First-principles data

crystal	symmetry	system	theory	remark	minimum distance from Xe to its nearest neighbors [Å]	first-shell Xe bond distance (max.) [Å]
Xe	Im-3m	+1.2% shear strain between [001] and [110]	HSE06+D3	doubtful: two programs disagree under rVV10	4.534	4.586